Calculated properties

Formula  Space group  Case  Functional  Remark  Result
UB2C  R-3m  S substituting for C, 1 in 6  HSE06  doubtful: it includes the strain energy of another functional's geometry  substitution energy 1.16 eV
PtIr$_5$Mo$_2$  Amm2  W-on-Mo substitution ($\mathrm{W_{Mo}}$) (site 2 of 2), 1/8 substitution  PBEsol  -  density of states within about 0.4 eV of the Fermi level 0.718 states/eV per atom